With TASK, we obtain for an O vacancy near the SiO2/Si0.75Ge0.25(001) interface, with Si0.75Ge0.25 strained to Si (at a depth of 2.7 Å in amorphous SiO2 from interface 1, 2-fold coordinated by Si) (remark: one site in one model; not converged with the cell's size; the same calculation in HSE06 missed its lab check) an effective correlation energy U for defect charge q = +1 of -2.24 eV.
Calculations on the reaction C4H10O3P* + H2O → BuPO3H2 + OH* at a full inhibitor layer of butylphosphonic acid (bound by BuPO3H2 + OH* → PC4H10O3* + H2O; 3.3 per nm²) on a-HfO2 slab with 6.7 surface OH per nm² (A = 1.19 nm² per cell) with optB88-vdW//r²SCAN+rVV10 (remark: r2SCAN+rVV10 missed its lab check on layers' densities and losses; one patch of a glass that a learned potential made; the saddle may be that of another motion) yield a TS energy relative to separated reactants of 0.06 eV.
With ωB97X-D3(BJ), we obtain for the gas-phase ligand exchange Al(CH3CH(CH3)O)(CH3)2 + SiH2Cl2 → Al(CH3)2Cl + SiH2ClOCH(CH3)2 a molar reaction entropy ΔrS at T = 298 K and p = 1 bar of -3.3 J/(mol K) and a ΣZPE(products) − ΣZPE(reactants) of 1.6 kJ/mol.
Calculations on a hafnium substitutional (Hf(Al)) in Al [Fm-3m, #225] with RPBE + defect scattering theory yield a residual resistivity per atomic percent in the dilute limit of 5.28 μΩ cm per at.%.
Calculations on isolated Au atom on a suspended pristine 1T-ZrS2 monolayer (adsorption site, 48-atom periodic sheet) with HSE06+rVV10 on r²SCAN+rVV10 geometries (remark: the spin state depends on the k-mesh) yield a HOMO energy referenced to vacuum at the atom-bearing face of -5.26 eV and an E_LUMO vs. vacuum level on the side with the atom of -4.95 eV.
With rev-vdW-DF2//r²SCAN+rVV10, we obtain for the removal of one surface atom as SiF2(g) on mixed H/F-terminated Si(100)-(2×1), made from the one-H-per-dimer-atom surface by replacing 1.7 H per nm² with F (surface area of 1.18 nm² per cell) (remark: not checked against measurements; an upper bound) a lowest-energy removal cost among the sites examined, any ligands taken off the surface of 4.93 eV.
Calculations on the formation of the Ga(NH2)⁺/H⁻ ion pair in electron collisions with free GaH(NH2) molecules with r²SCAN-D4//ωB97X-D3(BJ) (remark: not checked against measurements) yield a thermochemical threshold at 0 K of 9.29 eV.
With r²SCAN, we obtain for an In atom (bonded to 4 O and 1 H; to 5 O without the defect; 1.88 Å from the defect) at an O vacancy holding one H (charge +1; as H on metal; the missing O was bonded to 2 In and 1 Zn; nearest metals In at 2.1 Å, In at 2.1 Å, Zn at 2.3 Å, Ga at 2.9 Å and Zn at 3.1 Å) in amorphous form of InGaZnO4 (remark: such values missed their lab check, which had only other elements; a learned potential made the glass; the structure isn't a minimum in HSE06) a ¹¹⁵In C_Q of 283 MHz and an electric-field-gradient (EFG) asymmetry η of 0.30.
With HSE06 on r²SCAN geometries, we obtain for Ta-substituted InGaZnO4 (R3m, 11.1% of the In sublattice, 1.4×10²¹ cm⁻³) (host crystal with unmixed Ga and Zn layers at its undoped r2SCAN lattice constants, regularly spaced neutral dopants, without spin-orbit effects) (remark: this method missed its lab check) a shift of the absorption onset to higher energy on filling the rigid bands of the undoped host with as many electrons of 1.902 eV, an optical effective mass for the same electron doping modeled by a rigid Fermi-level shift in the undoped host of 0.619 m0 and an unscreened plasma frequency ħω_p (rigid-band model of the undoped host, same electron density) of 2.46 eV.
Calculations on an O atom (bonded to 1 Ga and 2 Zn; 2.16 Å from the defect) at interstitial H (charge -1; as a hydroxyl; nearest metals Ga at 2.5 Å, Ga at 2.6 Å, Zn at 2.7 Å, Zn at 2.7 Å and Zn at 3.0 Å) in amorphous In-Ga-Zn oxide (In:Ga:Zn = 2:1:2) with LAK on r²SCAN geometries (remark: such values missed their lab check; a learned potential made the glass; it may ionize in a larger cell; metals trap two of the electrons, and in HSE06 such forms are almost never as stable as charge +1; includes a lasting rearrangement of the glass) yield a C_Q(¹⁷O) of 4.78 MHz.
Calculations on the aqueous reaction of H3PO4 with Ge(OH)3-NH2 (a model cluster for the oxidised surface of germanium nitride) that breaks the Ge–N bond (3 additional explicit H₂O, etchant at 1 mol L⁻¹, associative reaction path) with ωB97M-V/C-PCM//B3LYP-D4 (remark: this method missed its lab check; the change with temperature is unreliable) yield a log10 k (Eyring, per bond, k in s⁻¹, 80 °C, 1 M etchant) of 7.4 and a log10 k (Eyring, per bond, k in s⁻¹, 160 °C, 1 M etchant) of 8.5.
Calculations on the complex formed by a single vacancy and a nitrogen substitutional (v(Ge)–N(Ge)) in Ge (at the measured lattice, charge -3, atom: N with 3 Ge at 1.95 to 1.96 Å, part of the defect) with r²SCAN ΔSCF (remark: such values missed their lab check; one k-point can split like atoms by about 0.3 eV) yield an initial-state contribution to the N 1s core-level shift relative to substitutional N on the Ge site in charge state -1 of -0.08 eV.
Calculations on an In atom (bonded to 6 O at 2.10 to 2.30 Å) in amorphous In-Zn mixed oxide with a molar In-to-Zn ratio of 5:1 (defect-free quenched configuration #1) with LAK on r²SCAN geometries (remark: such values missed their lab check, which had only other elements; a learned potential made the glass) yield a ¹¹⁵In C_Q of -174 MHz.
Calculations on Cl at the Σ7 (111) twist grain boundary in fcc Cu (one solute atom per 1.16 nm²) with GGA-PBEsol (remark: the same calculation in r2SCAN missed its lab check) yield a solute binding energy at the most stable site relative to a substitutional site in bulk Cu, negative if bound of -0.56 eV.
With HISS, we obtain for the complex formed by a missing nitrogen atom and germanium substituting for silicon (v(N)–Ge(Si)) in β-Si3N4 (N site surrounded by 3 Si atoms averaging 1.73 Å away, m_tot(q = +1) = 0 μB, m_tot(q = 0) = 1 μB, q = +1 not in its ground-state configuration) (remark: such values missed their lab check) a Franck–Condon shift dFC in charge state +1, from the geometry of charge state 0 of 1.08 eV, a mean number of phonons emitted (Huang–Rhys factor) on relaxing in charge state +1 from the charge 0 geometry of 29, an energy of the effective phonon mode at charge +1, 1D configuration coordinate for the +1/0 transition of 32 meV, a Franck–Condon shift dFC in charge state 0, from the geometry of charge state +1 of 1.42 eV, a mean number of phonons emitted (Huang–Rhys factor) on relaxing in charge state 0 from the charge +1 geometry of 32 and an energy of the effective phonon mode at charge 0, 1D configuration coordinate for the +1/0 transition of 41 meV.
With r²SCAN with HSE06 band edges, we obtain for La on Ti's site in anatase TiO2 [I41/amd] (with the pure elements as reservoirs) (remark: not converged with the cell's size; not checked against measurements) a defect formation energy at mid-gap of 3.37 eV and a most stable charge state with the Fermi level at midgap of -1 e.
With ωB97X-D3(BJ), we obtain for the transition state of the gas-phase ligand exchange Ni(CH2CHCH2)2 + Si2H6 → NiH(CH2CHCH2) + CH2CHCH2SiH2SiH3 (singlet path) an abs(ν_imag) of 135 cm^-1, a length of the extra nickel-silicon bond connecting the two reaction partners of 2.34 Å, a Ni-Si Mayer bond order (extra bond between the reactants) of 0.43 and a Hirshfeld fragment charge (first reactant) of 0.12 e.
Calculations on the fragmentation of the cyclic adsorbate CH(SiCl)CHCHCHCH into Cp and SiCl adspecies on the silicon-terminated (112) facet of tetragonal MoSi2 with harmonic transition-state theory on r²SCAN+rVV10//rev-vdW-DF2 (remark: the same calculation in rev-vdW-DF2 missed its lab check on barriers; the surface itself rearranges) yield a log10(k1/s⁻¹), forward step, T = 200 °C of 4.4, a log10(k1/s⁻¹), forward step, T = 300 °C of 6.1 and a log10(k1/s⁻¹), forward step, T = 400 °C of 7.3.
With r²SCAN+rVV10, we obtain for a 2-atom Ta cluster on Ru(0001), with a full layer of H in fcc hollows (lowest-energy isomer located, incl. any surface reaction) (remark: it reacts with the surface, and a lower structure may well be missing) a shortest Ta-Ta distance in the cluster of 2.78 Å, a shortest bond length to surface H of 1.93 Å, a cluster charge by Bader (QTAIM) partitioning of 2.82 e, a total Hirshfeld spin moment of the cluster of 0.0 μ_B and a cluster–support adhesion energy, E_adh (gas-phase cluster fixed in the adsorbed geometry as reference, positive for binding) of 12.22 eV.
Calculations on the complex formed by a missing oxygen atom and nitrogen substituting for oxygen (v(O)–N(O)) in alpha-Al2O3 [R-3c, #167] (charge +1, C1 symmetry, local vibrational mode: the only one) with r²SCAN yield a fraction of the mode's kinetic energy localized on the defect's N atom of 0.72, a mode kinetic energy fraction on Al at 1.84 Å from the defect's N of 0.07, a mode kinetic energy fraction on Al at 1.86 Å from the defect's N of 0.04 and a vibration angle of the defect's N atom with respect to the c-axis of 47 deg.
With HSE, we obtain for one Si atom replacing C in the vicinity of the SiO2/4H-SiC(11-20) interface (0.3 Å into the 4H-SiC from interface 2, at a site bonded to 1 O + 3 Si) (remark: one site in one model; one charge is only metastable; includes a wider rearrangement of the stack; this method missed its lab check) a trap energy ET − EV for the 0/-2 transition, with EV of 4H-SiC of 3.40 eV, an energy of the 4H-SiC CBM above the 0/-2 transition level of -0.26 eV, a (0/-2) charge transition level above the a-SiO2 VBM of 5.50 eV and a CTL (0/-2) depth below the a-SiO2 CBM of 1.97 eV.
With rev-vdW-DF2, we obtain for the reaction Sc(Cp)* → Sc(cyclo[CCHCHCHCH])* + H* on Al/Sc-terminated Al3Sc(111) precovered with 13.8 Al per nm² (in-plane cell area 1.16 nm²) a transition-state C–H bond length for the bond being broken of 1.59 Å, a ν‡ (magnitude of the imaginary frequency, fixed slab) of 1266 cm^-1, a q_Bader(ads) at the TS of -0.18 e and a zero-point energy correction to the forward activation energy of -0.23 eV.
Calculations on an inhibitor layer of trimethoxy(propyl)silane (bound by Si(nPr)(OMe)3 + H* → SiC5H13O2* + CH4O) on native oxide of tungsten, modeled as amorphous WO3 with 4.1 OH per nm² (grafting density 0.7 molecules/nm², 1.46 nm² simulation cell) with r²SCAN+rVV10 (remark: one patch of a glass that a learned potential made) yield a fractional coverage based on van der Waals radii of 0.31, a diameter of the largest gap in the layer of 7.2 Å and a mean height of the topmost atoms of the molecules above the surface of 3.9 Å.
With CCSD(T)//ωB97X-D3(BJ), we obtain for the gas-phase dissociative electron attachment e⁻ + Au(CNMe) → Au⁻ + CNMe (CNMe: methyl isocyanide) (remark: not checked against measurements) a thermochemical threshold at 0 K of -1.31 eV.